Computed values

Task: estimate the DFT-PBE result for trigonal ordered In0.5Al0.5N (space group P3m1, No. 156) (under uniaxial strain of +1.5% in the [0001] direction).
Answer: total energy per atom referenced to zero strain 2.268 meV/atom and axial stress under uniaxial loading (tensile positive) 3.941 GPa

Task: estimate the revTPSS result for rhombohedral CsPd2O3 (space group R-3m, No. 166).
Answer: effective mass of electrons 3.94 m_0

Q: What does DFT (LDA) give for Se (space group P3121) (-1.5% biaxial strain in the (0001) plane)?
A: The total energy per atom referenced to zero strain is 2.331 meV/atom and the mean in-plane stress (negative in compression) is -0.778 GPa.

Q: What does DFT-PBEsol give for tetragonal ordered W0.5Mo0.5O3 (space group P4cc, No. 103) ((001)-plane biaxial strain: -1.5%)?
A: The average volume per atom is 13.1 Å³ per atom.

Q: What does DFT-PBEsol give for wurtzite CdO ((11-20)-plane biaxial strain: +3%)?
A: The lowest zone-centre optic mode frequency (negative when imaginary) is 50.47 cm-1.

Task: estimate the DFT (r2SCAN) result for TaN (space group I41md) (+2% biaxial strain in the (001) plane, other dimensions held).
Answer: calculated Eg (direct) 0.908 eV

Task: estimate the rSCAN result for monoclinic HfNiGeSi (space group Pm, No. 6) (remark: doubtful: it includes the strain energy of another functional's geometry).
Answer: ΔEf -0.32 eV atom⁻¹

Q: What does GFN1-xTB (tight binding) give for trigonal Bi3Te2Se (space group P3m1, No. 156) ((0001)-plane biaxial strain: -2.4%)?
A: The total energy per atom referenced to zero strain is 5.944 meV/atom and the mean in-plane stress (negative in compression) is -1.339 GPa.